DFT results

[DFT-r2SCAN] Si in the symmetric tilt Σ3(112)/[11̄0] GB of fcc Al, Al-site substitution at the site of greatest compression, GB area per solute 0.78 nm² (remark: this method missed its lab check): impurity segregation energy with respect to the substitutional position in bulk Al (negative = attractive) = -0.22 eV